ωB97M-V//ωB97X-D3(BJ) predicts that removal of one neutral bromine atom from FeBr(CO)⁺ in vacuum to leave Fe(CO)⁺ (remark: not checked against measurements; unsure, as CCSD(T) disagrees) has a fragmentation energy at 0 K of 2.64 eV.